Q: What does PBE0 give for a tellurium atom occupying a sulfur lattice site (site 1 of 3) in Zn3Cd5S3Se5 (P3m1) (1 out of 9)?
A: The computed largest spacing between adjacent energy levels near the Fermi level is 2.248 eV and the computed energy gap between occupied and unoccupied states is 2.248 eV.

Task: estimate the LDA result for Ruddlesden–Popper Sn2Ba3O7.
Answer: computed largest spacing between adjacent energy levels near the Fermi level 1.880 eV and computed energy gap between occupied and unoccupied states 1.880 eV

Task: estimate the r2SCAN result for Sr2RhCoSi2 (P-4m2).
Answer: density of electronic states g(E) within roughly 0.4 eV on either side of the Fermi level 0.496 states/eV per atom

Q: What does BLYP give for the (11-20) facet of Ta3Se4 (P6_3/m) (10.0-Å-thick slab)?
A: The electron work function is 4.1 eV.

Task: estimate the r2SCAN result for SrPd2Sb (Pnma).
Answer: lattice parameter a 7.847 angstrom, cell parameter along the b axis 7.128 angstrom, unit cell dimension c 6.450 angstrom, density ρ 7.772 g/cm^3, average distance from each atom to its closest neighbor 2.778 angstrom and shortest interatomic distance d_min 2.664 angstrom

Q: What does r2SCAN give for Ge substituting for Ga in Ba2GaSn6 (Fm-3m) (1 in 4)?
A: The density of electronic states g(E) within roughly 0.4 eV on either side of the Fermi level is 0.473 states/eV per atom.

Task: estimate the MACE-MPA-0 (machine-learned potential) result for Cr8V (I4/mmm).
Answer: C44 92.86 GPa, Poisson's ratio (Hill) 0.273, isotropic aggregate VP 7.370 km/s, isotropic aggregate VS 4.120 km/s and Debye temperature derived from elastic moduli 597.0 K

Q: What does r2SCAN give for TiTa4Nb5 (P4/mmm)?
A: The density of electronic states g(E) within roughly 0.2 eV on either side of the Fermi level is 1.540 states/eV per atom.